Q: What does rev-vdW-DF2 give for the reaction CHCHCHCHC* → CCHCHCHC* + H* on Ru(10-11)?
A: The C-H distance in the transition state (breaking bond) is 1.63 Å, the magnitude of the transition state's imaginary frequency (rigid slab) is 782 cm-1, the net Bader charge on the adsorbate in the transition state is -1.08 e and the zero-point correction to the forward barrier is -0.11 eV.